When Ni2Ir in Immm is calculated with r2SCAN, the bulk resistivity times mean free path along the axis where the product is largest is 12.0 ×10⁻¹⁶ Ω m² and the spin polarization of the current is 25 %.
When PtAg6Au12 in R-3 is calculated with r2SCAN, the bulk resistivity times mean free path along the axis where the product is largest is 12.3 ×10⁻¹⁶ Ω m².
We ran r2SCAN on CaRhAuGa2 in P4/nmm and found that its bulk resistivity times mean free path along the axis where the product is largest is 22.1 ×10⁻¹⁶ Ω m².
We ran r2SCAN on Y3Ir2Ga9 in Immm and found that its bulk resistivity times mean free path along the axis where the product is largest is 36.8 ×10⁻¹⁶ Ω m².
We ran r2SCAN on Zr2AlC in R-3m and found that its bulk resistivity times mean free path along the axis where the product is largest is 55.2 ×10⁻¹⁶ Ω m².
When Sr8ZnSn2 in C2/m is calculated with r2SCAN, the bulk resistivity times mean free path along the axis where the product is largest is 149 ×10⁻¹⁶ Ω m² and the spin polarization of the current is 39 %.
We ran r2SCAN on MgZr6Bi in Amm2 and found that its bulk resistivity times mean free path along the axis where the product is largest is 36.3 ×10⁻¹⁶ Ω m².
When Hf2CoNi6 in C2/m is calculated with r2SCAN, the bulk resistivity times mean free path along the axis where the product is largest is 14.2 ×10⁻¹⁶ Ω m² and the spin polarization of the current is 11 %.
We ran r²SCAN+rVV10 on In7Bi3 in Cmmm and found that its bulk resistivity times mean free path along the axis where the product is largest is 16.5 ×10⁻¹⁶ Ω m².
We ran r2SCAN on Sc3TaRu4 in I4/mmm and found that its bulk resistivity times mean free path along the axis where the product is largest is 12.1 ×10⁻¹⁶ Ω m².
When Mg2Pd9Sn in I4mm is calculated with r2SCAN, the bulk resistivity times mean free path along the axis where the product is largest is 18.6 ×10⁻¹⁶ Ω m².
When ScTa2Al4 in I4/mmm is calculated with r2SCAN, the bulk resistivity times mean free path along the axis where the product is largest is 18.8 ×10⁻¹⁶ Ω m².